First-principles data

With MS-B86bl, we obtain for a (10-10) film of YbAuSb (about 8 Å thick, with Ag for the outermost Au) a DOS near EF (about ±0.2 eV) of 0.143 states/eV per atom.